First-principles data

Compound, Space group, System, Method, Remark, Result
"AlN(10-10), with one NH2 on each top Al and one H on each top N", -, "band of the Al-N stretch of NH2 bonded to Al (mixed with the rock of NH2 bonded to Al; motion of the slab's own bonds; 4 modes per cell) at the reacting site before the step N-H* + Hf(NEtMe)4 → N-Hf(NEtMe)3* + HNEtMe, 0.9 nm² cell", r2SCAN+rVV10, -, intensity-weighted average harmonic wavenumber 730 cm⁻¹; harmonic frequency with H replaced by D 675 cm⁻¹
fully H-covered Ge(111) surface (one terminal H per first-layer Ge), -, "band of the bend of GeH bonded to three Ge (10 modes per cell) at the reacting site before the step Ge-H* + Hf(NMe2)4 → Ge-Hf(NMe2)3* + HNMe2, cell area 1.2 nm²", rev-vdW-DF2, -, intensity-weighted average harmonic wavenumber 533 cm⁻¹
β-phase Si3N4 (0001) surface with areal densities of 6.0 NH2/nm² and 6.0 NH/nm², -, "band of the rock of NH2 bonded to Si (one mode per cell) at the reacting site before the step N-H* + N-HfCl3* → (N)2HfCl2* + HCl (earlier: HfCl4 binds at N-H and loses Cl as HCl), cell area 1.5 nm²", PBEsol, "such values missed their lab check in r2SCAN+rVV10; less sure, as it couples to atoms that were held", harmonic normal-mode frequency 796 cm⁻¹
amorphous InGaZnO4 with 6.9 OH per nm², -, "band of the antisymmetric C-H stretch of CH3 bonded to Sn (4 modes per cell) at the reacting site after the step O-SnMe3* + H2O → O-SnMe2(OH)* + CH4 (earlier: SnMe4 binds at O-H and loses Me as CH4), 1.2 nm² cell", PBEsol, "such values missed their lab check in r2SCAN+rVV10; one small patch, and a learned potential made the glass; another conformer than in r2SCAN+rVV10; the product may have lower forms", intensity-weighted average harmonic wavenumber 3056 cm⁻¹
cubic diamond (C), -, "Ge-O pair (Ge_{C}–O_{C}), charge -2, Cs symmetry, further mode above the host's phonon bands: the only one, largest on a C with 4 C as neighbours", r2SCAN, -, mode frequency (harmonic) 1390 cm⁻¹
α-cristobalite SiO2(101) with 4.9 single silanols per nm², -, "loss peak (mostly the O-H stretch of hydrogen-bonded OH bonded to Si; the lower in wavenumber of 2 such) in the infrared difference spectrum (after less before, reacting groups only, field normal to the surface, 20 cm-1 line width) of the step Ta-O-H* + HfCl4 → Ta-O-HfCl3* + HCl (earlier: TaCl5 binds at O-H and loses Cl as HCl, then H2O replaces the grafted group's Cl with OH, releasing HCl (four times)), 1.6 nm² cell", r2SCAN+rVV10, such values missed their lab check in r2SCAN+rVV10; the product may have lower forms, harmonic normal-mode frequency 3094 cm⁻¹
4H-SiC, "P6_3mc, #186", "Mg-O pair (Mg_{Si}–O_{i}), 4H polytype, charge -1, Cs symmetry, local vibrational mode: the 2nd highest of 2, mostly of atoms other than the defect's O", PBEsol at r2SCAN's lattice, -, mode frequency (harmonic) 992 cm⁻¹
"Si(100)-(2×1), with one H on each dimer atom", -, "band of the twist of CH2 bonded to two C (mixed with the rock of CH3 bonded to C; one mode per cell) at the reacting site after the step Si-H* + Ru(EtCp)(dmpd) → Si-Ru(EtCp)* + Hdmpd (dmpd = 2,4-dimethylpentadienyl), 1.2 nm² cell", r2SCAN+rVV10, the product may have lower forms, harmonic normal-mode frequency 1279 cm⁻¹; harmonic frequency with H replaced by D 976 cm⁻¹
hydroxylated monoclinic HfO2(-111) slab carrying 2.3 bridging and 2.3 terminal OH groups per square nanometer, -, "band of the O-H stretch of hydrogen-bonded OH bonded to two Hf (the higher in wavenumber of 2 such; one mode per cell) at the reacting site after the step O-H* + Si2Cl6 → O-Si(SiCl3)Cl2* + HCl (SiCl3 = trichlorosilyl), cell area 1.3 nm²", r2SCAN+rVV10, such values missed their lab check in r2SCAN+rVV10; the product may have lower forms, harmonic normal-mode frequency 3480 cm⁻¹; harmonic frequency with H replaced by D 2535 cm⁻¹
Ru(0001) with no preadsorbed species, -, "gain peak (mostly the umbrella of CH3 bonded to N) in the infrared difference spectrum (after less before, reacting groups only, field normal to the surface, 20 cm-1 line width) of the step Ti(NMe2)4 → Ti(NMe2)3* + NMe2*, cell area 1.0 nm²", r2SCAN+rVV10, such values missed their lab check in r2SCAN+rVV10; the product may have lower forms, harmonic normal-mode frequency 1436 cm⁻¹
InP, -, "interstitial P, charge +3, Td symmetry, local vibrational mode: the highest of 2 found about its light atoms, 3-fold degenerate, in a phonon gap", RPBE at r2SCAN's lattice, "its lab check passed, but had no case like this; further local modes may be missing; may depend on the cell's size and k-points", mode frequency (harmonic) 266 cm⁻¹
bare Mo(110), -, "band of the antisymmetric deformation of CH3 bonded to N (the higher in wavenumber of 2 such; 2 modes per cell) at the reacting site after the step SiMe3(NMe2) → SiMe3* + NMe2*, 1.1 nm² cell", rev-vdW-DF2, such values missed their lab check in r2SCAN+rVV10; the product may have lower forms, intensity-weighted average harmonic wavenumber 1432 cm⁻¹
Co(0001) with no preadsorbed species, -, "band of the symmetric Hf-Cl stretch of Cl bonded to Hf (one mode per cell) at the reacting site after the step HfCl4 → HfCl3* + Cl*, cell area 0.8 nm²", r2SCAN+rVV10, such values missed their lab check in r2SCAN+rVV10; the product may have lower forms, harmonic normal-mode frequency 342 cm⁻¹
cubic BAs, "F-43m, #216", "H interstitial defect, charge 0, C3v symmetry, local vibrational mode: the 3rd highest of 4, mostly of atoms other than the defect's H, in a phonon gap", r2SCAN, "its lab check passed, but had no case like this; less sure, as it changed much with one k-point", mode frequency (harmonic) 599 cm⁻¹; harmonic wavenumber with deuterium substituted for the hydrogen atom of the defect 590 cm⁻¹
bixbyite In2O3, "Ia-3, #206", "Al-N pair (Al_{In}–N_{O}), charge +2, C1 symmetry, local vibrational mode: the 3rd highest of 3 found about its light atoms, in a phonon gap", r2SCAN, "its lab check passed, but had no case like this", mode frequency (harmonic) 277 cm⁻¹; harmonic vibrational frequency with the defect's ¹⁴N replaced by ¹⁵N 276 cm⁻¹
ZnSe, -, "In-Li pair (In_{Zn}–Li_{Zn}), charge 0, Cs symmetry, local vibrational mode: the 2nd highest of 3", RPBE at r2SCAN's lattice, -, harmonic wavenumber for a supercell of 64 lattice sites with single-k-point sampling 437 cm⁻¹
bare Rh(111), -, "band of the symmetric Co-C stretch of CH bonded to two C and Co (one mode per cell) at the reacting site after the step CoCp(CO)2 → Co(C5H5)(CO)* + CO*, 1.0 nm² cell", rev-vdW-DF2, such values missed their lab check in r2SCAN+rVV10; the product may have lower forms, harmonic normal-mode frequency 395 cm⁻¹
"hydrogen-terminated Si0.5Ge0.5(100) (2×1 reconstruction, one hydrogen atom at each end of every dimer)", -, "band of the rock of CH3 bonded to Si (the 3rd highest in wavenumber of 3 such; one mode per cell) at the reacting site after the step Si-H* + SiMe3(NMe2) → Si-SiMe3* + HNMe2, cell area 1.2 nm²", PBEsol, one random arrangement of the alloy; the product may have lower forms, harmonic normal-mode frequency 646 cm⁻¹
alpha-Al2O3, "R-3c, #167", "Ga-N pair (Ga_{Al}–N_{O}), charge +3, C1 symmetry, local vibrational mode: the only one", RPBE at r2SCAN's lattice, "its lab check passed, but had no case like this; may lie within the host's longitudinal optical band", mode frequency (harmonic) 865 cm⁻¹
wurtzite GaN, P63mc, "B on Ga's site next to a vacancy of N, charge +3, Cs symmetry, local vibrational mode: the 6th highest of 9, mostly of atoms other than the defect's B, in a phonon gap", r2SCAN, "its lab check passed, but had no case like this", mode frequency (harmonic) 465 cm⁻¹; ω_harm (defect B: ¹¹B → ¹⁰B) 465 cm⁻¹
α-quartz GeO2, -, "Al-N pair (Al_{Ge}–N_{O}), charge +1, C1 symmetry, local vibrational mode: the 3rd highest of 5 found about its light atoms, in a phonon gap", r2SCAN, "its lab check passed, but had no case like this", mode frequency (harmonic) 418 cm⁻¹; harmonic vibrational frequency with the defect's ¹⁴N replaced by ¹⁵N 415 cm⁻¹
GaAs, -, "B-Mg pair (B_{Ga}–Mg_{Ga}), charge -1, Cs symmetry, local vibrational mode: the highest of 6", HSE06 at r2SCAN's lattice, -, harmonic wavenumber for a supercell of 64 lattice sites with single-k-point sampling 558 cm⁻¹